Compound; Space group; Theory; L* value; a* (CIELAB colour); b*; CIELAB chroma C*
Y3Au2Ga3; #63; r2SCAN meta-GGA; 74; 2; 6; 7
Ag15In4Sb; #123; r2SCAN meta-GGA; 90; 3; 8; 9
Rh2Zn3Sn2; #194; r2SCAN meta-GGA; 73; -1; -1; 2
NbMoCo6; #187; r2SCAN meta-GGA; 85; -1; -1; 1
La4Ir2Cu; #12; r2SCAN meta-GGA; 73; 4; 7; 8
Sc5Cu4Zn; #123; r2SCAN meta-GGA; 68; 5; 5; 7
SrMg; #12; r2SCAN meta-GGA; 84; 4; 4; 5
La2PdAuZn4; #38; r2SCAN meta-GGA; 80; -4; 4; 6
Sc3Ni6In2; #229; r2SCAN meta-GGA; 84; 0.00; 7; 7
Ru2GaGe; P4/mmm; r2SCAN meta-GGA; 70; -4; -10; 11
K2Sc2Bi2S; #139; r2SCAN+rVV10; 68; -4; -4; 5
LaMgAgGe2; #119; r2SCAN meta-GGA; 76; -2; 0.00; 2